Simulation summary

Within r2SCAN, a Ga atom (bonded to 5 O; 3.91 Å from the defect) at interstitial H (charge +1; as a hydroxyl; nearest metals Ga at 2.5 Å, Zn at 2.5 Å, Zn at 2.9 Å, In at 3.1 Å and In at 3.4 Å) in low-density a-InGaZnO4 model with ρ = 5.24 g·cm⁻³ (remark: such values missed their lab check; a learned potential made the glass; the sign means little, as η is near 1) is found to have a ⁷¹Ga quadrupole coupling constant (C_Q) of -12.0 MHz and a η (EFG) of 0.91.